{"formula": "FeLaN₃", "sg": "#12", "xc": "DFT-r2SCAN", "slowest magnon speed [km/s]": 3.5}